Calculated properties

Compound & Symmetry & Case & measured & Theory & Remark & Surface formation energy [J/m2] \\
\hline
hexagonal CrN3Sr3 & P6_3/m & (0001) surface, 5.3 Å film & - & DFT (PBEsol) & doubtful: it includes the strain energy of another functional's geometry & 0.7 \\
PtNiSi2 & P4mm & (110) surface, 4.6 Å film & - & PET-OMat-S (machine-learned potential) & - & 0.7 \\
monoclinic ordered PbSe0.4Te0.6 & C2/m & (010) surface, 12.6 Å film & - & r2SCAN meta-GGA & doubtful: it includes the strain energy of another functional's geometry & 0.2 \\
trigonal AlInN3Sc & P3m1 & (11-20) surface, 9.4 Å film & - & DFT (PBEsol) & - & 2.2 \\
rhombohedral ordered Cd0.5Hg0.5S0.5Te0.5 & R3m & (11-20) surface, 8.7 Å film & - & DFT-LDA & doubtful: it includes the strain energy of another functional's geometry & 0.3 \\
rhombohedral AgCrTe2 & R3m & (11-20) surface, 4.1 Å film & - & DFT (PBE) & - & 0.3 \\
rhombohedral Cu3InO2 & R-3m & (0001) surface, 13.0 Å film & - & PBE+U & doubtful: it includes the strain energy of another functional's geometry & 0.1 \\
tetragonal CuIr & P4/mmm & (110) surface, 3.8 Å film & - & r2SCAN meta-GGA & doubtful: it includes the strain energy of another functional's geometry & 2.4 \\
D022-Ga3Ti & - & (100) surface, 9.5 Å film & - & DFT (PBEsol) & doubtful: it includes the strain energy of another functional's geometry & 1.7 \\
orthorhombic MoPt2 & Immm & (001) surface, 16.7 Å film & - & MEAM (force field) & - & 2.7 \\
LaTaO4 & P2/c & (010) surface, 5.7 Å film & - & MACE-MPA-0 (machine-learned potential) & - & 0.5 \\
tetragonal MnNi4 & I4/mmm & (110) surface, 6.9 Å film & - & vdW-DF & doubtful: it includes the strain energy of another functional's geometry & 2.4 \\
palladium & - & (110) surface, 6.8 Å film & Pd (fcc, Fm-3m): mean surface energy = 2.1 J/m² & DFT (PBE) & doubtful: it includes the strain energy of another functional's geometry & 1.6 \\
tetragonal CoGePtSi & P4mm & (110) surface, 4.6 Å film & - & PET-OMat-S (machine-learned potential) & - & 0.7 \\
monoclinic CN3Ti4 & C2/m & (010) surface, 4.5 Å film & - & SevenNet-0 (machine-learned potential) & - & 2.9 \\
mitrofanovite Pt3Te4 & R-3m & (10-11) surface, 10.4 Å film & - & r2SCAN meta-GGA & doubtful: it includes the strain energy of another functional's geometry & 0.8 \\
Ag & Fm-3m & (111) surface, 12.0 Å film & Ag (Fm-3m): mean surface energy = 1.14 J/m² (crystal-vapor) & PET-OMAD-S (machine-learned potential) & - & 1.0 \\
cubic indium monoantimonide & Pa-3 & (001) surface, 4.0 Å film & - & DFT (PBE) & doubtful: it includes the strain energy of another functional's geometry & 0.2 \\
MgCuO2 & I41/amd & (001) surface, 9.1 Å film & - & PW91 & doubtful: it includes the strain energy of another functional's geometry & 0.3 \\
tetragonal lithium iron arsenide & P4/nmm & (100) surface, 5.7 Å film & - & vdW-DF-C09 & doubtful: it includes the strain energy of another functional's geometry & 1.5 \\
orthorhombic B4Ta3 & Immm & (010) surface, 4.9 Å film & - & PET-MAD-S 1.6 (machine-learned potential) & - & 4.0 \\
eta-AuSn4 & Ccce & (001) surface, 6.6 Å film & - & r2SCAN meta-GGA & doubtful: it includes the strain energy of another functional's geometry & 0.4 \\
MgAg2 & Immm & (001) surface, 13.3 Å film & - & DFT-LDA & - & 1.4 \\
MoP & P-6m2 & (11-20) surface, 14.6 Å film & - & DFT (PBE) & - & 2.4 \\
Ga3AlP2As2 & R3m & (11-20) surface, 9.8 Å film & - & DFT-LDA & doubtful: it includes the strain energy of another functional's geometry & 0.9 \\
AlB2N3 & I-4m2 & (100) surface, 8.1 Å film & - & LAK & doubtful: it includes the strain energy of another functional's geometry & 2.1 \\
monoclinic CoNiSi2 & P2_1 & (100) surface, 4.4 Å film & - & PET-OMat-S (machine-learned potential) & - & 1.3 \\
trigonal ordered Mg0.5Zn0.5O & P3m1 & (11-20) surface, 4.9 Å film & - & DFT (PBE) & doubtful: it includes the strain energy of another functional's geometry & 1.2 \\
trigonal ordered Cd0.5Hg0.5Se0.5Te0.5 & P3m1 & (11-20) surface, 6.8 Å film & - & PBEsol+D3(BJ) & doubtful: it includes the strain energy of another functional's geometry & 0.5 \\
orthorhombic CSi2 & Imm2 & (100) surface, 8.0 Å film & - & DFT (PBE) & - & 1.6 \\
trigonal Al3As2P & P3m1 & (11-20) surface, 4.0 Å film & - & DFT (PBE) & - & 0.6 \\
cubic tantalum monoboride & Fm-3m & (001) surface, 13.8 Å film & - & DFT (PBEsol) & doubtful: it includes the strain energy of another functional's geometry & 2.5 \\